Simulation summary

With PBEsol + dilute-defect thermodynamics, we obtain for TiSi2 (Fddd) (0.2 at.% excess Si, with a the shortest axis and c the longest) (remark: the same calculation in r2SCAN missed its lab check on diffusion in compounds; a lower path may exist) an effective activation energy for divacancy-mediated diffusion along the b axis at 300 °C (formation + migration) of 5.25 eV.
Calculations on the reaction [C4H10O3P]H* + MoCl5 → [C4H10O3P]MoCl4* + HCl at a full inhibitor layer of butylphosphonic acid (bound by BuPO3H2 → PC4H10O3* + ½ H2; 5.7 per nm²) on bare Ru(0001) (1.57 nm² cell, gas at 10 Pa) with transition-state theory on rev-vdW-DF2//r²SCAN+rVV10 (remark: not checked against measurements; each molecule is taken to wait as the bound ion; from a constrained structure, not a true saddle; the adsorbed precursor is ionized, so this holds only at about one per cell; the reference layer relaxed to a lower form; with estimated vibrations) yield an Arrhenius activation energy at 400 °C, relative to the adsorbed state of 4.35 eV and a log10 of the first-order rate constant for reaction of the adsorbed species, in s⁻¹, at 400 °C of -21.2.
With RPBE//rev-vdW-DF2, we obtain for the conversion of adsorbed Mo(NH3)F4 to adsorbed Mo(NH2)(HF)F3 on Mo/N-terminated β-Mo2N(001) an E_TS − E_IS, with the adsorbed reactant as initial state of 1.18 eV.
Calculations on the reaction Si (adatom) + In (top layer) → Si (top layer) + In (adatom) (an adatom's exchange into the top layer) on clean InAs (110) (surface cell area 1.57 nm²) with RPBE//r²SCAN+rVV10 (remark: not checked against measurements) yield an energy of the products relative to the reactants of -1.39 eV.